Task: estimate the DFT (r2SCAN) result for monoclinic strontium hafnium fluoride (SrHfF6) (P21/c, #14).
Answer: one-dimensional r.m.s. amplitude of vibration of strontium atoms at 298 K 0.108 angstrom, one-dimensional r.m.s. amplitude of vibration of hafnium atoms at 298 K 0.095 angstrom and one-dimensional r.m.s. amplitude of vibration of fluorine atoms at 298 K 0.152 angstrom

Q: What does r2SCAN+U+rVV10 give for monoclinic MoOCl3 (P21/c, #14)?
A: The one-dimensional r.m.s. amplitude of vibration of molybdenum atoms at 298 K is 0.137 angstrom, the one-dimensional r.m.s. amplitude of vibration of oxygen atoms at 298 K is 0.182 angstrom and the one-dimensional r.m.s. amplitude of vibration of chlorine atoms at 298 K is 0.162 angstrom.

Task: estimate the DFT (r2SCAN) result for SiP2O7 (P21/c).
Answer: one-dimensional r.m.s. amplitude of vibration of silicon atoms at 298 K 0.054 angstrom, one-dimensional r.m.s. amplitude of vibration of phosphorus atoms at 298 K 0.050 angstrom and one-dimensional r.m.s. amplitude of vibration of oxygen atoms at 298 K 0.070 angstrom

Task: estimate the r2SCAN+rVV10 result for CsMnAs (P4/nmm).
Answer: one-dimensional r.m.s. amplitude of vibration of cesium atoms at 298 K 0.128 angstrom, one-dimensional r.m.s. amplitude of vibration of manganese atoms at 298 K 0.104 angstrom and one-dimensional r.m.s. amplitude of vibration of arsenic atoms at 298 K 0.102 angstrom

Q: What does DFT (r2SCAN) give for monoclinic Ca2Mn2O2SeS (Cm, #8)?
A: The one-dimensional r.m.s. amplitude of vibration of calcium atoms at 298 K is 0.097 angstrom, the one-dimensional r.m.s. amplitude of vibration of manganese atoms at 298 K is 0.105 angstrom, the one-dimensional r.m.s. amplitude of vibration of oxygen atoms at 298 K is 0.097 angstrom, the one-dimensional r.m.s. amplitude of vibration of selenium atoms at 298 K is 0.097 angstrom and the one-dimensional r.m.s. amplitude of vibration of sulfur atoms at 298 K is 0.098 angstrom.

Task: estimate the r2SCAN+U result for orthorhombic ordered Cd0.5Zn0.5CoF4 (Cmmm, #65).
Answer: one-dimensional r.m.s. amplitude of vibration of cadmium atoms at 298 K 0.099 angstrom, one-dimensional r.m.s. amplitude of vibration of zinc atoms at 298 K 0.091 angstrom, one-dimensional r.m.s. amplitude of vibration of cobalt atoms at 298 K 0.088 angstrom and one-dimensional r.m.s. amplitude of vibration of fluorine atoms at 298 K 0.123 angstrom

Task: estimate the DFT (r2SCAN) result for ε-Ti2N.
Answer: one-dimensional r.m.s. amplitude of vibration of titanium atoms at 298 K 0.058 angstrom and one-dimensional r.m.s. amplitude of vibration of nitrogen atoms at 298 K 0.060 angstrom

Task: estimate the r2SCAN+rVV10 result for trigonal calcium cadmium antimonide (CaCd2Sb2) (P-3m1, #164).
Answer: one-dimensional r.m.s. amplitude of vibration of calcium atoms at 298 K 0.128 angstrom, one-dimensional r.m.s. amplitude of vibration of cadmium atoms at 298 K 0.133 angstrom and one-dimensional r.m.s. amplitude of vibration of antimony atoms at 298 K 0.116 angstrom

Task: estimate the DFT (r2SCAN) result for monoclinic calcium zirconium tin nitride (Ca3Zr2SnN6) (C2/m, #12).
Answer: one-dimensional r.m.s. amplitude of vibration of calcium atoms at 298 K 0.067 angstrom, one-dimensional r.m.s. amplitude of vibration of zirconium atoms at 298 K 0.064 angstrom, one-dimensional r.m.s. amplitude of vibration of tin atoms at 298 K 0.062 angstrom and one-dimensional r.m.s. amplitude of vibration of nitrogen atoms at 298 K 0.068 angstrom

Q: What does r2SCAN+rVV10 give for monoclinic rubidium iron sulfide (RbFeS2) (C2/c, #15)?
A: The one-dimensional r.m.s. amplitude of vibration of rubidium atoms at 298 K is 0.151 angstrom, the one-dimensional r.m.s. amplitude of vibration of iron atoms at 298 K is 0.118 angstrom and the one-dimensional r.m.s. amplitude of vibration of sulfur atoms at 298 K is 0.135 angstrom.

Q: What does DFT (r2SCAN) give for SrC2-II (C2/c)?
A: The one-dimensional r.m.s. amplitude of vibration of strontium atoms at 298 K is 0.111 angstrom and the one-dimensional r.m.s. amplitude of vibration of carbon atoms at 298 K is 0.135 angstrom.

Q: What does DFT (r2SCAN) give for CaB2O4(II)?
A: The one-dimensional r.m.s. amplitude of vibration of calcium atoms at 298 K is 0.075 angstrom, the one-dimensional r.m.s. amplitude of vibration of boron atoms at 298 K is 0.073 angstrom and the one-dimensional r.m.s. amplitude of vibration of oxygen atoms at 298 K is 0.085 angstrom.

Q: What does DFT (r2SCAN) give for MnFeB2 (Amm2)?
A: The one-dimensional r.m.s. amplitude of vibration of manganese atoms at 298 K is 0.051 angstrom, the one-dimensional r.m.s. amplitude of vibration of iron atoms at 298 K is 0.053 angstrom and the one-dimensional r.m.s. amplitude of vibration of boron atoms at 298 K is 0.062 angstrom.

Q: What does r2SCAN+rVV10 give for tetragonal copper chromium sulfide (Cu2CrS4) (I-42m, #121)?
A: The one-dimensional r.m.s. amplitude of vibration of copper atoms at 298 K is 0.120 angstrom, the one-dimensional r.m.s. amplitude of vibration of chromium atoms at 298 K is 0.089 angstrom and the one-dimensional r.m.s. amplitude of vibration of sulfur atoms at 298 K is 0.113 angstrom.

Q: What does DFT (r2SCAN) give for monoclinic Sr2Cu(AsO4)2 (C2/m, #12)?
A: The one-dimensional r.m.s. amplitude of vibration of strontium atoms at 298 K is 0.101 angstrom, the one-dimensional r.m.s. amplitude of vibration of copper atoms at 298 K is 0.088 angstrom, the one-dimensional r.m.s. amplitude of vibration of arsenic atoms at 298 K is 0.086 angstrom and the one-dimensional r.m.s. amplitude of vibration of oxygen atoms at 298 K is 0.117 angstrom.

Task: estimate the DFT (r2SCAN) result for monoclinic sodium copper zirconium sulfide (Na2Cu2ZrS4) (C2/m, #12).
Answer: one-dimensional r.m.s. amplitude of vibration of sodium atoms at 298 K 0.154 angstrom, one-dimensional r.m.s. amplitude of vibration of copper atoms at 298 K 0.120 angstrom, one-dimensional r.m.s. amplitude of vibration of zirconium atoms at 298 K 0.092 angstrom and one-dimensional r.m.s. amplitude of vibration of sulfur atoms at 298 K 0.095 angstrom

Q: What does r2SCAN+rVV10 give for 1T-Gd2CCl2 (P-3m1, #164)?
A: The one-dimensional r.m.s. amplitude of vibration of gadolinium atoms at 298 K is 0.084 angstrom, the one-dimensional r.m.s. amplitude of vibration of carbon atoms at 298 K is 0.097 angstrom and the one-dimensional r.m.s. amplitude of vibration of chlorine atoms at 298 K is 0.103 angstrom.

Task: estimate the r2SCAN+rVV10 result for Th(NO3)2(OH)2·2H2O (C2/c).
Answer: one-dimensional r.m.s. amplitude of vibration of thorium atoms at 298 K 0.091 angstrom, one-dimensional r.m.s. amplitude of vibration of nitrogen atoms at 298 K 0.111 angstrom, one-dimensional r.m.s. amplitude of vibration of hydrogen atoms at 298 K 0.181 angstrom and one-dimensional r.m.s. amplitude of vibration of oxygen atoms at 298 K 0.132 angstrom

Task: estimate the DFT (r2SCAN) result for SrVHTeO6 (P21/c).
Answer: one-dimensional r.m.s. amplitude of vibration of strontium atoms at 298 K 0.102 angstrom, one-dimensional r.m.s. amplitude of vibration of vanadium atoms at 298 K 0.092 angstrom, one-dimensional r.m.s. amplitude of vibration of hydrogen atoms at 298 K 0.165 angstrom, one-dimensional r.m.s. amplitude of vibration of tellurium atoms at 298 K 0.098 angstrom and one-dimensional r.m.s. amplitude of vibration of oxygen atoms at 298 K 0.123 angstrom

Q: What does DFT (r2SCAN) give for hexagonal calcium copper arsenide (CaCuAs) (P63/mmc, #194)?
A: The one-dimensional r.m.s. amplitude of vibration of calcium atoms at 298 K is 0.093 angstrom, the one-dimensional r.m.s. amplitude of vibration of copper atoms at 298 K is 0.096 angstrom and the one-dimensional r.m.s. amplitude of vibration of arsenic atoms at 298 K is 0.086 angstrom.

Q: What does r2SCAN+rVV10 give for Sn2WO5 (P21/c)?
A: The one-dimensional r.m.s. amplitude of vibration of tin atoms at 298 K is 0.111 angstrom, the one-dimensional r.m.s. amplitude of vibration of tungsten atoms at 298 K is 0.089 angstrom and the one-dimensional r.m.s. amplitude of vibration of oxygen atoms at 298 K is 0.115 angstrom.

Q: What does DFT (r2SCAN) give for orthorhombic Cu2SiSeS2 (Imm2, #44)?
A: The one-dimensional r.m.s. amplitude of vibration of copper atoms at 298 K is 0.124 angstrom, the one-dimensional r.m.s. amplitude of vibration of silicon atoms at 298 K is 0.086 angstrom, the one-dimensional r.m.s. amplitude of vibration of selenium atoms at 298 K is 0.087 angstrom and the one-dimensional r.m.s. amplitude of vibration of sulfur atoms at 298 K is 0.093 angstrom.

Q: What does DFT (r2SCAN) give for L12 Pt3Zn?
A: The one-dimensional r.m.s. amplitude of vibration of platinum atoms at 298 K is 0.077 angstrom and the one-dimensional r.m.s. amplitude of vibration of zinc atoms at 298 K is 0.090 angstrom.

Task: estimate the r2SCAN+rVV10 result for orthorhombic gold fluoride (AuF2) (Immm, #71).
Answer: one-dimensional r.m.s. amplitude of vibration of gold atoms at 298 K 0.119 angstrom and one-dimensional r.m.s. amplitude of vibration of fluorine atoms at 298 K 0.139 angstrom

Q: What does r2SCAN+U give for monoclinic gallium vanadium oxide (GaV2O5) (C2/c, #15)?
A: The one-dimensional r.m.s. amplitude of vibration of gallium atoms at 298 K is 0.065 angstrom, the one-dimensional r.m.s. amplitude of vibration of vanadium atoms at 298 K is 0.075 angstrom and the one-dimensional r.m.s. amplitude of vibration of oxygen atoms at 298 K is 0.091 angstrom.

Q: What does DFT (r2SCAN) give for tetragonal zinc iridium tantalum oxide (ZnIrTaO6) (P42nm, #102)?
A: The one-dimensional r.m.s. amplitude of vibration of zinc atoms at 298 K is 0.078 angstrom, the one-dimensional r.m.s. amplitude of vibration of iridium atoms at 298 K is 0.052 angstrom, the one-dimensional r.m.s. amplitude of vibration of tantalum atoms at 298 K is 0.063 angstrom and the one-dimensional r.m.s. amplitude of vibration of oxygen atoms at 298 K is 0.075 angstrom.

Task: estimate the DFT (r2SCAN) result for high-temperature clinoenstatite (MgSiO3).
Answer: one-dimensional r.m.s. amplitude of vibration of magnesium atoms at 298 K 0.074 angstrom, one-dimensional r.m.s. amplitude of vibration of silicon atoms at 298 K 0.062 angstrom and one-dimensional r.m.s. amplitude of vibration of oxygen atoms at 298 K 0.079 angstrom

Q: What does DFT (r2SCAN) give for monazite-type CaSeO4?
A: The one-dimensional r.m.s. amplitude of vibration of calcium atoms at 298 K is 0.097 angstrom, the one-dimensional r.m.s. amplitude of vibration of selenium atoms at 298 K is 0.080 angstrom and the one-dimensional r.m.s. amplitude of vibration of oxygen atoms at 298 K is 0.114 angstrom.

Q: What does r2SCAN+U give for monoclinic ZnFeSi2O6 (C2/c, #15)?
A: The one-dimensional r.m.s. amplitude of vibration of zinc atoms at 298 K is 0.087 angstrom, the one-dimensional r.m.s. amplitude of vibration of iron atoms at 298 K is 0.080 angstrom, the one-dimensional r.m.s. amplitude of vibration of silicon atoms at 298 K is 0.067 angstrom and the one-dimensional r.m.s. amplitude of vibration of oxygen atoms at 298 K is 0.087 angstrom.

Task: estimate the DFT (r2SCAN) result for rocksalt MnN (Fm-3m, #225).
Answer: one-dimensional r.m.s. amplitude of vibration of manganese atoms at 298 K 0.062 angstrom and one-dimensional r.m.s. amplitude of vibration of nitrogen atoms at 298 K 0.071 angstrom

Task: estimate the DFT (r2SCAN) result for hexagonal barium rhodium tantalum oxide (Ba2RhTaO6) (P63/mmc, #194).
Answer: one-dimensional r.m.s. amplitude of vibration of barium atoms at 298 K 0.081 angstrom, one-dimensional r.m.s. amplitude of vibration of rhodium atoms at 298 K 0.052 angstrom, one-dimensional r.m.s. amplitude of vibration of tantalum atoms at 298 K 0.052 angstrom and one-dimensional r.m.s. amplitude of vibration of oxygen atoms at 298 K 0.082 angstrom

Task: estimate the r2SCAN+rVV10 result for orthorhombic barium iron selenide (BaFe2Se3) (Pmc21, #26).
Answer: one-dimensional r.m.s. amplitude of vibration of barium atoms at 298 K 0.144 angstrom, one-dimensional r.m.s. amplitude of vibration of iron atoms at 298 K 0.104 angstrom and one-dimensional r.m.s. amplitude of vibration of selenium atoms at 298 K 0.121 angstrom